DFT results

Compound & Space group & System & Method & Result \\
\hline
ScAl7N8 & Cm & Fe on Al's site, an ordered alloy, on the 2a site with 4 N neighbours at a mean 1.91 Å & DD-RSH-CAM & shortest Fe–N bond length, q = -1 2.05 Å; off-centre displacement of the Fe atom at charge -1 0.04 Å \\
InAl7N8 & Cm & Fe on In's site, an ordered alloy & r²SCAN & shortest Fe–N bond length, q = +1 1.88 Å; off-centre displacement of the Fe atom at charge +1 0.02 Å; shortest Fe–N bond length, q = 0 1.96 Å; off-centre displacement of the Fe atom at charge 0 0.01 Å; shortest Fe–N bond length, q = -1 2.02 Å; off-centre displacement of the Fe atom at charge -1 0.04 Å \\
wurtzite GaN & P63mc & interstitial Fe & DD-RSH-CAM & shortest Fe–N bond length, q = +3 1.94 Å; shortest Fe–N bond length, q = +2 1.99 Å; shortest Fe–N bond length, q = +1 2.11 Å \\